First-principles data

We ran DD-PBE0 on N2 as a molecular interstitial in a low-density model of amorphous InGaZnO4 at 4.75 g/cm³ (void-adjacent site where it sits as molecular N2 in charge state 0, neither N bonded to a metal, E_F at the CBM, relative to N2 gas) (remark: a learned potential made the glass; not checked against measurements; without dispersion; one site in one model) and found that its formation energy in charge state 0 is -0.03 eV. We ran ωB97X-D3(BJ) on gaseous CrS3⁺ (doublet, rearranged, cation of: chromium trisulfide) and found that its vibrational zero-point energy is 0.118 eV. When the aqueous equilibrium [MoO4]²⁻ + HF + H2O ⇌ [MoO3F(OH)(H2O)]²⁻ is calculated with PBE0-D3(BJ)/SMD//B3LYP-D4 with 12 explicit outer waters (remark: not checked against measurements, and ωB97M-V/SMD's mean absolute error on binding constants is 1.8 log units), the decadic logarithm of K_eq at 25 °C is -6.8. When NaCl-type AlN with 8.33% Zn and 8.33% Zr substitution on the cation sublattice (zero pressure, one Al40Zn4Zr4N48 SQS) is calculated with PBEsol (remark: the same calculation in r2SCAN+rVV10 missed its lab check), the energy difference from the wurtzite phase, E − E_wurtzite is 208.5 meV per formula unit. We ran rev-vdW-DF2 on the elementary step CHNHC* + * → CHNC* + H* on Ru(10-11) and found that its d(N–H) at the transition state for the bond being cleaved is 1.51 Å, its ν_imag of the transition state (magnitude, slab frozen) is 1161 cm^-1, its net Bader charge on the adsorbate in the activated complex is -0.90 e and its ΔZPE‡ (forward) is -0.20 eV. When the ligand-elimination step MoI* + H* → Mo* + HI* on Mo(111) is calculated with RPBE//rev-vdW-DF2, the barrier height from the separately adsorbed reactants is 2.51 eV. When the open ledge with line direction [11-2] on the (111)-oriented surface of cubic copper (Cu) (Fm-3m) (stepped (465) face without reconstruction, monolayer steps, 12.6 Å terrace width, mean of the 9-coordinate Cu atoms counting bonds up to 3.03 Å) is calculated with PBEsol, the displacement u_⊥ from the bulk lattice site (normal to the vicinal plane, positive outwards) is -0.03 Å, the average bond length change relative to bulk is -0.5 % and the centre of the occupied d band (ε_d − E_F) is -2.59 eV. We ran HSE06 on a vacant Si site near the boundary between Si3N4 and a Si(001) substrate (Δz = 9.3 Å into Si from interface 2, site with coordination 4 (all Si)) (remark: one site in one model) and found that its spin-only total magnetic moment of the supercell, charge state +1 is 1 μ_B, its shortest Si···Si separation across the vacancy, charge state +1 is 3.53 Å and its largest Hirshfeld atomic magnetic moment, on Si, in charge state +1 is 0.35 μ_B. When gaseous MnO⁺ (quintet, cation of: manganese monoxide) is calculated with ωB97X-D3(BJ), the vibrational zero-point energy is 0.041 eV and the harmonic wave number ν̃_harm is 662 cm^-1. We ran ωB97M-V with measured sublimation enthalpies and rev-vdW-DF2's formation energy of the solid on the reaction 3 Ir(CH2CHCH2)(CO)3(g) + 15 SiH2I2(g) → Ir3Si5(s) + 10 SiHI3(g) + 3 CH3CHCH2(g) + 9 CO(g) + 17/2 H2(g) (remark: this method missed its lab check) and found that its ΔH(298 K) of reaction is -3.92 eV. When the gas-phase ion-pair formation e⁻ + EtCOMe → CH3C(O)CH2⁺ (rearranged) + CH3⁻ + e⁻ (parent molecule: 2-butanone) is calculated with B2GP-PLYP-D3(BJ)//ωB97X-D3(BJ) (remark: not checked against measurements), the thermochemical threshold E_th(0 K) is 10.23 eV. When the etch step (*Si)SiBr3 + HBr(g) → *SiH + SiBr4(g) (HBr breaking the last Si-Si back bond; once the site has reacted with 2 HBr) on (2×1) Si(100) with one hydrogen atom chemisorbed on each atom of the surface dimers (simulation cell of 1.18 nm²) is calculated with r2SCAN+rVV10 (remark: this method missed its lab check on barriers; a lower path may exist; may include the relief of strain in an etched pit), the reverse activation energy relative to the adsorbed products is 2.98 eV.